Task: estimate the HISS result for a Si dangling bond (backed by two Si and one Ge) with P in place of the Si near the interface of SiO2 on Si0.5Ge0.5(001) strained to Si (0.8 Å into the Si0.5Ge0.5 from interface 2) (remark: one site in one model; shallow levels aren't counted).
Answer: stable charge across the gap of Si0.5Ge0.5 0.00 e